Calculated properties

| formula | system | functional | shortest Ir–O bond length, q = 0 [Å] | displacement of Ir from the lattice site in charge state 0 [Å] | shortest Ir–O bond length, q = -1 [Å] | displacement of Ir from the lattice site in charge state -1 [Å] | shortest Ir–O bond length, q = -2 [Å] | displacement of Ir from the lattice site in charge state -2 [Å] |
|---|---|---|---|---|---|---|---|---|
| YAG (Al5Y3O12) | iridium-on-yttrium substitution (Ir(Y)) | hybrid DFT (HSE06) | 2.13 | 0.04 | 2.03 | 0.99 | 2.06 | 1.10 |